Formula	Space group	System	Functional	Remark	Result
H2O impurity (one molecule, intact or as two OH) in amorphous 2:1:2 In-Ga-Zn oxide	-	Fermi level at the conduction band minimum, against water vapour	HISS	a learned potential made the glass; not checked against measurements, and a related check on crystals missed; without dispersion	standard deviation over sites beside voids of the formation energy (charge 0, as two hydroxyls) 0.44 eV; standard deviation over sites beside voids of the formation energy (charge 0, as a whole molecule) 0.24 eV
the product complex of the gas-phase protolysis MoH2Cp2 + N2H4 → MoH(NH2NH)Cp2 + H2	-	singlet	ωB97X-D3(BJ)	-	H–H distance (bond formed in the reaction) 0.77 Å; MBO(H–H) for the bond made in the reaction 0.94
O vacancy with added N near the amorphous Al2O3/amorphous InGaZnO4 interface	-	at a depth of 2.0 Å in amorphous Al2O3 from interface 2	TASK	one site in one model; one charge is only metastable; the glass itself may hold the carrier; its depth differs with its charge; the same calculation in HSE06 missed its lab check	(+3/+2) charge transition level above the VBM of amorphous InGaZnO4 -0.35 eV
appearance of F⁺ from gaseous SnF2(OH)2 under electron impact (co-products: SnF(OH)2 + 2 e⁻)	-	-	r²SCAN-D4//ωB97X-D3(BJ)	not checked against measurements	minimum energy thermochemically required for the reaction at 0 K 22.13 eV
gas-phase reaction InMe3(SMe2) → InMe3 + Me2S	-	-	ωB97M-V//PBE0-D3(BJ)	this method missed its lab check	BDE at 298 K 54.0 kJ/mol; ΔG (298 K, 1 bar) 10 kJ/mol; ΔG (500 K, 1 bar) -22 kJ/mol; ΔG (700 K, 1 bar) -52 kJ/mol
dissociation of adsorbed CH2CHCH2 into adsorbed CH2CHCH and an adsorbed H atom on Si-terminated MnP-type RhSi(011) (axes b < a < c)	-	-	harmonic transition-state theory on r²SCAN+rVV10//rev-vdW-DF2	the same calculation in rev-vdW-DF2 missed its lab check on barriers	log₁₀ of the forward rate constant k_f (s⁻¹) at 200 °C 3.1; log₁₀ of the forward rate constant k_f (s⁻¹) at 300 °C 4.8; log₁₀ of the forward rate constant k_f (s⁻¹) at 400 °C 5.9; log10 of the backward rate constant in site⁻¹ s⁻¹ at 300 °C and unit coverages 5.0
Br2/Rh(111), clean surface	-	coverage 1.01 per nm², reacted: split into 2 × Br (on Rh), 1 Br-Br bond opened	rev-vdW-DF2	-	shortest bond length between an Br atom of the adsorbate and an Rh atom of the surface 2.54 Å
CH3CH2CH3/W(110) adsorption system	-	-	detailed balance with unit sticking on rev-vdW-DF2	this method missed its lab check on binding energies	common logarithm of the desorption rate coefficient k_des in s⁻¹ at 200 °C 11.5; common logarithm of the desorption rate coefficient k_des in s⁻¹ at 300 °C 12.1; common logarithm of the desorption rate coefficient k_des in s⁻¹ at 400 °C 12.4
F/NH-terminated β-Si3N4(0001) (6.0 F/nm², 6.0 NH/nm²)	-	ligand transfer F* + Si(CH3)4 → CH3* + SiF(CH3)3, which hands CH3 to a top Si atom (originally bonded to 3 N and 1 F), 1.50 nm² slab cell	r²SCAN+rVV10	-	Bader atomic charge of the reacting fluorine atom in the transition-state structure -0.87 e; Bader atomic charge of the reacting carbon atom in the transition-state structure -0.67 e
the reaction AlBr* → Al* + Br* on Mo(321)	-	-	rev-vdW-DF2	this method missed its lab check	energy barrier for the surface reaction from the adsorbed initial state 0.06 eV; apparent activation energy relative to the gas-phase reactant -3.73 eV
a-InGaZnO (In:Ga:Zn = 4:2:3)	-	O atom (bonded to 3 In at 2.05 to 2.12 Å), quenched structure 3, no defects	r²SCAN with semicore states	such values missed their lab check; a learned potential made the glass	electric quadrupole coupling constant C_Q of the O-17 nucleus 4.53 MHz
Mg	I4/mmm	at the r2SCAN equilibrium geometry	LAK + Boltzmann transport with a constant relaxation time	the same calculation in r2SCAN missed its lab check on Hall coefficients for a constant mean free path; in the main functional it relaxed into a higher symmetry; the lattice has imaginary phonons at 295 K in one or more functionals	ordinary R_H at 295 K (H ∥ a, low-field limit, negative if electron-like) -0.487 ×10⁻¹⁰ m³/C; low-field ordinary Hall coefficient R_H at 295 K for B ∥ c -0.488 ×10⁻¹⁰ m³/C; directional mean of the ordinary Hall coefficient for ω_cτ ≪ 1 at 295 K (R_H < 0 for electrons) -0.487 ×10⁻¹⁰ m³/C
H-passivated Si(100)-2×1 surface made up of H–Si–Si–H dimers	-	band of the C-H stretch of CH2 bonded to C and N (the lower in wavenumber of 2 such; 2 modes per cell) at the reacting site after the step Si-H* + Hf(NEtMe)4 → Si-Hf(NEtMe)3* + HNEtMe, 1.2 nm² per periodic cell	rev-vdW-DF2	the product may have lower forms	harmonic band position averaged over modes with intensities as weights 2863 cm-1
MoOBr3	P2_1/c	-	optB88-vdW//rev-vdW-DF2	not checked against measurements; open d shells are described poorly without a U	ΔG_f at 200 °C (harmonic phonons) relative to solid Mo, O2(g) at 1 bar and Br2(g) at 1 bar -0.920 eV atom⁻¹; ΔG_f at 300 °C (harmonic phonons) relative to solid Mo, O2(g) at 1 bar and Br2(g) at 1 bar -0.857 eV atom⁻¹; ΔG_f at 400 °C (harmonic phonons) relative to solid Mo, O2(g) at 1 bar and Br2(g) at 1 bar -0.795 eV atom⁻¹
gas-phase ion-pair dissociation e⁻ + MgH2 → MgH⁺ + H⁻ + e⁻	-	-	r²SCAN-D4//ωB97X-D3(BJ)	not checked against measurements	minimum energy thermochemically required for the reaction at 0 K 9.26 eV
cyclo[CCHCH2CH(O)CHCH](ads) + O(ads) → cyclo[CCHCHCH(O)CHCH](ads) + OH(ads) on Ru(10-15)	-	-	harmonic transition-state theory on optB88-vdW//rev-vdW-DF2	the same calculation in rev-vdW-DF2 missed its lab check on barriers	log10 of the forward rate constant in site⁻¹ s⁻¹ at 200 °C and unit coverages -3.7; log10 of the forward rate constant in site⁻¹ s⁻¹ at 300 °C and unit coverages -0.7; log10 of the forward rate constant in site⁻¹ s⁻¹ at 400 °C and unit coverages 1.4; log10 of the backward rate constant in site⁻¹ s⁻¹ at 300 °C and unit coverages -2.8